Calculated properties

1. CoIr2Si4 (C2/m): DFT-r2SCAN mean distance d_avg of the 5 nearest atoms from the Si site 2.417 angstrom